DFT results

When MoSi (molybdenum silicide) in Pnma, No. 62 is calculated with r2SCAN, the unscreened free-electron (Drude) plasma energy is 1.55 eV, the lowest bare plasma energy over all polarisations is 1.11 eV, the lowest plasmon frequency is 22.18 eV, the opaque-surface solar absorptance α_sol is 46 %, the luminous transmittance of a 10 nm thick film is 24 % and the hyperbolic window width is 0.00 eV.